DFT results

TiAsPO6F2 (P3m1); HISS; computed band-gap energy 5.02 eV
TaVWRu (P4mm); HSE06; bulk modulus B 273 GPa
ScMoN3 (Cmcm); mBEEF; harmonic mean of the directional hole effective masses 0.572 mₑ
Tl2HfBr2I4 (C2/m); evGW0@PBEsol; computed band-gap energy 3.67 eV